Calculations on the indium(0001) surface (P6₃/mmc, no. 194) (8.1 Å thick film) with PBEsol+SOC (remark: doubtful: it includes the strain energy of another functional's geometry) yield an E_surf of 0.40 J/m^2. In the lab, In (I4/mmm) shows a mean surface energy of 0.63 J/m² (generally measured just below the melting point).
Calculations on the Ga₄AlP₅(010) surface (Imm2, no. 44) (9.7 Å thick film) with LDA (remark: doubtful: it includes the strain energy of another functional's geometry) yield an E_surf of 1.03 J/m^2.
Calculations on the MnP-type PdSn(001) surface (6.3 Å thick film) with PET-OMAD-S (machine-learned potential) yield an E_surf of 0.96 J/m^2.
With PW91, we obtain for the Tl₂As₂TiS₆(101̄0) surface (P3̄, no. 147) (5.7 Å thick film) (remark: doubtful: it includes the strain energy of another functional's geometry) an E_surf of 0.30 J/m^2.
With EAM (force field), we obtain for the Fe₃Co(100) surface (Pmma, no. 51) (7.9 Å thick film) an E_surf of 1.60 J/m^2.
With PBEsol, we obtain for the Nb₂W₂Mo(100) surface (C2/m, no. 12) (12.9 Å thick film) (remark: doubtful: it includes the strain energy of another functional's geometry) an E_surf of 3.14 J/m^2.
With PBEsol, we obtain for the (11-20) surface of TiNbCN (R3m) (4.6 Å film) an E_surf of 3.26 J/m^2.
Calculations on the (100) surface of NiIrSi2 (Pmn21) (5.2 Å film) with r2SCAN yield an E_surf of 2.10 J/m^2.
Calculations on the Li₄Ag₂PbBi(112̄0) surface (R3m, no. 160) (11.8 Å thick film) with PET-OMAD-S (machine-learned potential) yield an E_surf of 0.51 J/m^2.
Calculations on the PdNi₂(001) surface (C2/c, no. 15) (4.2 Å thick film) with PBEsol yield an E_surf of 1.92 J/m^2.
Calculations on the B2 cobalt monosilicide(110) surface (9.7 Å thick film) with PBEsol yield an E_surf of 1.14 J/m^2.
Calculations on the WAlAs(110) surface (I4mm, no. 107) (9.3 Å thick film) with PBEsol yield an E_surf of 2.01 J/m^2.
With PBEsol, we obtain for the MgTaN₂(110) surface (P4/mmm, no. 123) (10.9 Å thick film) an E_surf of 1.34 J/m^2.
Calculations on the (10-10) surface of α-NiS (P63/mmc) (6.0 Å film) with MACE-MPA-0 (machine-learned potential) yield an E_surf of 0.53 J/m^2.
With PBE, we obtain for the GeC₃(100) surface (Imm2, no. 44) (7.1 Å thick film) (remark: doubtful: it includes the strain energy of another functional's geometry) an E_surf of 0.54 J/m^2.
Calculations on the Si₂CGe(112̄0) surface (P3m1, no. 156) (7.0 Å thick film) with PET-MAD-S 1.6 (machine-learned potential) yield an E_surf of 0.57 J/m^2.
Calculations on the (001) surface of β-TaNO (P21/c) (7.7 Å film) with SevenNet-0 (machine-learned potential) yield an E_surf of 1.43 J/m^2.
With r2SCAN, we obtain for the rock-salt strontium oxide(110) surface (Fm3̄m, no. 225) (5.4 Å thick film) (remark: doubtful: it includes the strain energy of another functional's geometry) an E_surf of 1.48 J/m^2.
With RPBE, we obtain for the IrPdSi₂(100) surface (Pmn2₁, no. 31) (8.7 Å thick film) (remark: doubtful: it includes the strain energy of another functional's geometry) an E_surf of 1.71 J/m^2.
With PBE, we obtain for the (100) surface of MgZn4SeTe4 (Imm2) (4.4 Å film) an E_surf of 0.20 J/m^2.
With SevenNet-0 (machine-learned potential), we obtain for the SnSi(100) surface (I4̄m2, no. 119) (16.1 Å thick film) an E_surf of 0.25 J/m^2.
Calculations on the cubic strontium fluoride(110) surface (Fm3̄m, no. 225) (16.3 Å thick film) with PBEsol yield an E_surf of 0.58 J/m^2. In the lab, SrF2 (fluorite, Fm-3m) shows a surface energy of 0.26 J/m² (controlled cleavage).
Calculations on the (010) surface of BiInS3 (P21/m) (5.8 Å film) with optB88-vdW (remark: doubtful: it includes the strain energy of another functional's geometry) yield an E_surf of 0.65 J/m^2.
Calculations on the MoGeO₄(010) surface (Cmmm, no. 65) (6.7 Å thick film) with SevenNet-0 (machine-learned potential) (remark: not the ground state) yield an E_surf of 0.57 J/m^2.
With PET-MAD-S 1.6 (machine-learned potential), we obtain for the beta-tungsten diphosphide(010) surface (22.4 Å thick film) an E_surf of 1.38 J/m^2.
With r2SCAN, we obtain for the InGa₃AlP₅(112̄0) surface (R3m, no. 160) (7.8 Å thick film) an E_surf of 0.83 J/m^2.
With LDA, we obtain for the VMoN₂(112̄0) surface (P6̄m2, no. 187) (8.5 Å thick film) (remark: doubtful: it includes the strain energy of another functional's geometry) an E_surf of 2.75 J/m^2.
Calculations on the (110) surface plane of osbornite (titanium nitride) (6.0 Å thick film) with PBE yield an E_surf of 2.71 J/m^2.
Calculations on the Ca₆AuMg(100) surface (C2/m, no. 12) (11.8 Å thick film) with PBEsol (remark: doubtful: it includes the strain energy of another functional's geometry) yield an E_surf of 0.44 J/m^2.
With LDA, we obtain for the (010) surface of Li2GaAlO4 (C2/m) (7.2 Å film) (remark: doubtful: it includes the strain energy of another functional's geometry) an E_surf of 2.23 J/m^2.
Calculations on the face-centered cubic gold(001) surface (10.2 Å thick film) with EAM (force field) yield an E_surf of 0.91 J/m^2. As measured, Au (fcc, Fm-3m) has a mean surface energy of 1.4 J/m².
With PBEsol, we obtain for the CoAgAl₂(110) surface (P4/mmm, no. 123) (4.0 Å thick film) an E_surf of 1.69 J/m^2.